Computed values

When CuLaP2Zn (P3m1, No. 156) is calculated with r2SCAN + SOC (remark: The undoped crystal's own electrons and holes change the coefficient by 10 μV/K or more up to 10¹⁸ per cm³ at 300 K, up to 10¹⁹ at 600 K and up to 10²⁰ at 900 K, and the second set's often at heavier doping and lower temperature too. Those values, of which some even have their sign reversed, hang on the gap, and on giving electrons and holes the same relaxation time. r2SCAN usually makes a gap too narrow. HSE06 gives these bands a gap of 0.48 eV), the conductivity-to-relaxation-time ratio (undoped, a direction, 300 K) is 0.023 ×10¹⁸ per Ω m s, the conductivity-to-relaxation-time ratio (undoped, a direction, 600 K) is 0.72 ×10¹⁸ per Ω m s, the conductivity-to-relaxation-time ratio (undoped, a direction, 900 K) is 2.9 ×10¹⁸ per Ω m s, the undoped conductivity σ along lattice vector c divided by scattering time τ at 300 K is 0.023 ×10¹⁸ per Ω m s, the undoped conductivity σ along lattice vector c divided by scattering time τ at 600 K is 0.71 ×10¹⁸ per Ω m s and the undoped conductivity σ along lattice vector c divided by scattering time τ at 900 K is 2.8 ×10¹⁸ per Ω m s.

When GeMnSe3 (P2_1/m, No. 11) (T = 300 K) is calculated with r2SCAN+rVV10 (remark: metallic, and in good metals electrons carry most of the heat; the lattice part leaves out scattering by electrons, so may be too high), the lattice thermal conductivity is 2.5 W m-1 K-1, the lattice thermal conductivity without isotope scattering is 2.5 W m-1 K-1, the lattice thermal conductivity at a grain size of 100 nm is 1.9 W m-1 K-1, the phonon thermal diffusivity D_ph is 1.4 mm²/s, the ρc_v is 1.82 MJ/(m³ K) and the heat-capacity-weighted anharmonic phonon linewidth as a percentage of frequency is 2.1.

We ran HSE on rocksalt GaN and found that its electronic dielectric constant is 6.93, its index of refraction is 2.63, its birefringence magnitude is 0.000, its reflectance in the transparent region below the gap is 0.202 and its α_el is 2.97 Å³ per formula unit. Experiment gives GaN (P63mc) an electronic permittivity of 5.35. Experiment gives GaN (hexagonal, P63mc) a refractive index of 2.4.

We ran r2SCAN+U on CrF6In2 (P-1, No. 2) (T = 300 K) and found that its median mean free path of heat carriers is 5.7 nm, its median group speed of heat-conducting phonon modes is 1.9 km s⁻¹ and its median τ_ph (heat carriers) is 2.9 ps.

When Cl6KMgTi (C2/c, No. 15) (T = 300 K) is calculated with r2SCAN+U+rVV10, the frequency at 50% cumulative lattice thermal conductivity for 100 nm grains is 40 1/cm and the frequency at 90% cumulative lattice thermal conductivity for 100 nm grains is 140 1/cm.

We ran r2SCAN+rVV10 on In4AsP3 (P-43m) (at 300 K) and found that its median mean free path of heat carriers is 800 nm, its median group speed of heat-conducting phonon modes is 2.4 km s⁻¹ and its median τ_ph (heat carriers) is 380 ps.

We ran r2SCAN+rVV10 on Cl6Cs5Tl (C2/m, No. 12) and found that its V/N is 40 Å³/atom.

When Cu3S2Se2Ta (Cmm2, No. 35) (T = 300 K) is calculated with r²SCAN, the intragrain lattice thermal conductivity along a for a grain size of 100 nm is 3.0 W m-1 K-1, the lattice thermal conductivity along the b axis within a single 100 nm grain is 2.9 W m-1 K-1 and the lattice thermal conductivity κ_L of an individual 100 nm crystallite along the c axis is 2.8 W m-1 K-1.

When 4H-SeZn (P6_3mc, No. 186) is calculated with r²SCAN (remark: signs depend on the cell's orientation), the lattice-mediated part of the Pockels coefficient r33 is -0.27 pm/V, the lattice-mediated part of the Pockels coefficient r13 is 0.17 pm/V and the lattice-mediated part of the Pockels coefficient r51 is 0.16 pm/V.

When O9P2Sr2Ti (Cc, No. 9) (T = 600 K) is calculated with r²SCAN, the phononic part of the thermal conductivity for heat flow along the crystallographic a axis is 1.8 W m-1 K-1, the LTC along the b-axis is 1.2 W m-1 K-1 and the c-axis lattice thermal conductivity is 1.6 W m-1 K-1.

When SrGa2GeO6 (C2/c) is calculated with r²SCAN (remark: has imaginary modes), the most negative phonon frequency is -36 1/cm, the highest lattice vibrational frequency is 930 1/cm and the maximum ω_LO(Γ) is 930 1/cm.

When Br4Nb (C2/m, No. 12) is calculated with r2SCAN+rVV10, the one-dimensional rms displacement of Nb atoms at 298 K is 0.120 angstrom and the one-dimensional rms displacement of Br atoms at 298 K is 0.146 angstrom.

When electrons in the conduction band of CaO9Zr4 (C2/m, No. 12) is calculated with r2SCAN + SOC, the Seebeck coefficient α for a doping density of 1e+18/cm³ at 300 K is -540 μV K⁻¹, the Seebeck coefficient α for a doping density of 1e+19/cm³ at 300 K is -341 μV K⁻¹, the Seebeck coefficient α for a doping density of 1e+20/cm³ at 300 K is -147 μV K⁻¹ and the Seebeck coefficient α for a doping density of 1e+21/cm³ at 300 K is -22 μV K⁻¹.

When MnNaP (P4/nmm, No. 129) is calculated with r²SCAN, the constant-volume specific heat (Cv, 298 K) is 0.634 kJ/(kg K).

When double perovskite Ca2CrO6Sb (T = 300 K) is calculated with r2SCAN+U, the median mean free path of heat carriers is 47 nm, the median group speed of heat-conducting phonon modes is 3.9 km s⁻¹ and the median τ_ph (heat carriers) is 11 ps.

We ran r²SCAN on O3SrZn2 (Immm, No. 71) and found that its Fröhlich coupling constant α_h is 4.0 and its electron polaron coupling constant α is 1.7.

When VO2 (I4/m) is calculated with r2SCAN+U, the mean onsite force constant of the vanadium atoms is 359 N/m and the mean onsite force constant of the oxygen atoms is 227 N/m.

When holes in the valence band of As4HfNi4Ti2 (Pm, No. 6) is calculated with HSE06 + SOC, the Seebeck coefficient α for a doping density of 1e+18/cm³ at 300 K is -3 μV K⁻¹, the Seebeck coefficient α for a doping density of 1e+19/cm³ at 300 K is -2 μV K⁻¹, the Seebeck coefficient α for a doping density of 1e+20/cm³ at 300 K is 3 μV K⁻¹ and the Seebeck coefficient α for a doping density of 1e+21/cm³ at 300 K is 25 μV K⁻¹.

When electrons in the conduction band of C6H6CdINO3 (P-1, No. 2) is calculated with r2SCAN + SOC (remark: The electrons are so heavy that they may hop rather than move in bands, which the calculation assumes), the Seebeck coefficient α for a doping density of 1e+18/cm³ at 300 K is -692 μV K⁻¹, the Seebeck coefficient α for a doping density of 1e+19/cm³ at 300 K is -494 μV K⁻¹, the Seebeck coefficient α for a doping density of 1e+20/cm³ at 300 K is -295 μV K⁻¹ and the Seebeck coefficient α for a doping density of 1e+21/cm³ at 300 K is -92 μV K⁻¹.

We ran r2SCAN+rVV10 on CdInPS (R3m, No. 160) (T = 600 K) and found that its phononic part of the thermal conductivity for heat flow along the crystallographic a axis is 7.0 W m-1 K-1, its LTC along the b-axis is 7.0 W m-1 K-1 and its c-axis lattice thermal conductivity is 6.5 W m-1 K-1.

When AgNO3 (R3m, No. 160) is calculated with r²SCAN (remark: has imaginary modes; without LO-TO splitting), the maximum zone-center phonon frequency (no LO-TO splitting) is 1331 1/cm.

We ran r²SCAN on As2O7Ti (P2_1/c, No. 14) (T = 300 K) and found that its lattice thermal conductivity is 2.8 W m-1 K-1, its lattice thermal conductivity without isotope scattering is 2.8 W m-1 K-1, its lattice thermal conductivity at a grain size of 100 nm is 2.3 W m-1 K-1, its phonon thermal diffusivity D_ph is 1.3 mm²/s, its ρc_v is 2.14 MJ/(m³ K) and its heat-capacity-weighted anharmonic phonon linewidth as a percentage of frequency is 2.5.

We ran PBEsol + SOC on hexagonal B2Ta and found that its highest phonon energy ħω_max is 100 meV.

We ran r2SCAN + SOC on electrons in the conduction band of Ca5O15Ta4 (P-3m1, No. 164) and found that its Seebeck coefficient α for a doping density of 1e+18/cm³ at 300 K is -521 μV K⁻¹, its Seebeck coefficient α for a doping density of 1e+19/cm³ at 300 K is -327 μV K⁻¹, its Seebeck coefficient α for a doping density of 1e+20/cm³ at 300 K is -167 μV K⁻¹ and its Seebeck coefficient α for a doping density of 1e+21/cm³ at 300 K is -69 μV K⁻¹.

When Br3Rh (C2/m, No. 12) (T = 300 K) is calculated with r2SCAN+rVV10, the median mean free path of heat carriers is 44 nm, the median group speed of heat-conducting phonon modes is 1.8 km s⁻¹ and the median τ_ph (heat carriers) is 21 ps.

When Ag2La2O2SSe (P4mm, No. 99) is calculated with r²SCAN, the lattice vibrational free energy at 50 K is 33 meV/atom, the lattice vibrational free energy at 100 K is 28 meV/atom, the lattice vibrational free energy at 200 K is 7 meV/atom, the lattice vibrational free energy at 298 K is -25 meV/atom, the lattice vibrational free energy at 600 K is -164 meV/atom and the lattice vibrational free energy at 1000 K is -408 meV/atom.

When O7P2Pt (P2_1/c, No. 14) is calculated with r²SCAN, the Pt-projected mean phonon frequency is 203 1/cm, the P-projected mean phonon frequency is 635 1/cm and the O-projected mean phonon frequency is 546 1/cm.

We ran r2SCAN+rVV10 on HfS6Zr (Pm, No. 6) and found that its distance between nearest sulfur atoms is 2.07 angstrom, its minimum Hf–S interatomic distance is 2.58 angstrom and its minimum Zr–S interatomic distance is 2.61 angstrom.

When Co7Ir (Fm-3m, No. 225) is calculated with r²SCAN, the mean CLTE (100 K) is 4.5 ppm/K, the mean CLTE (200 K) is 7.1 ppm/K, the mean CLTE (300 K) is 7.8 ppm/K, the mean CLTE (400 K) is 8.0 ppm/K, the mean CLTE (500 K) is 8.1 ppm/K and the mean CLTE (700 K) is 8.1 ppm/K.

When Ba3TiSn2O9 (P-3m1) is calculated with r²SCAN (remark: without LO-TO splitting), the maximum zone-center phonon frequency (no LO-TO splitting) is 749 1/cm.

We ran r²SCAN on Ca5S6Sr (C2/m, No. 12) and found that its electronic dielectric constant is 4.54, its ionic dielectric constant is 6.47, its index of refraction is 2.13, its birefringence magnitude is 0.001, its reflectance in the transparent region below the gap is 0.130 and its α_el is 37.0 Å³ per formula unit.

We ran r²SCAN on SrBe3O4 (P-62c) and found that its wavenumber of the most intense Raman band is 820 1/cm, its percentage contribution of the strongest mode to the total integrated Raman intensity is 24, its Raman scattering efficiency S of the strongest mode is 9.5 ×10⁻⁹ per cm per sr, its total Raman scattering efficiency is 40 ×10⁻⁹ per cm per sr and its average electronic contribution to the dielectric constant is 2.98.